First-principles data

When Ti3NbMn4 in Fmmm is calculated with r²SCAN+rVV10, the volume is 13.2 Å³ per atom.
When Zn2AlO4 in I4/mmm is calculated with DFT-r2SCAN, the density of states within about 0.2 eV of the Fermi level is 0.705 states/eV per atom.
We ran mTASK on ZnSnCd₃Se₅ in R3m and found that its calculated band gap is 0.00 eV.
We ran SCAN on VCr2Mn3 in P4/mmm (+3.38% shear strain between [001] and [110]) and found that its density of states within about 0.2 eV of the Fermi level is 1.186 states/eV per atom.